Computed values

| Formula | System | Theory | Remark | Hf 4f7/2 binding energy shift relative to the substrate peak [eV] | Initial-state component of the Hf 4f7/2 binding energy shift with respect to the substrate line [eV] | Final-state relaxation term in BE(Hf 4f7/2) − BE(substrate Hf 4f7/2) [eV] |
|---|---|---|---|---|---|---|
| amorphous HfO2 with 6.7 OH per nm² | surface Hf atom (bonded to 6 O, and to N of the adsorbate; 3.1 Å below the adsorbate-free surface's top heavy atom) beside the adsorbed product of the step O-H* + O-Hf(NMe2)3* → (O)2Hf(NMe2)2* + HNMe2 (earlier: Hf(NMe2)4 binds at O-H and loses NMe2 as HNMe2), coverage 0.84 per nm² | r²SCAN ΔSCF on r²SCAN+rVV10 geometries | its lab check passed, but had no case like this; one small patch, and a learned potential made the glass; the product may have lower forms; less sure for a transition metal in a compound | 0.13 | 0.12 | 0.01 |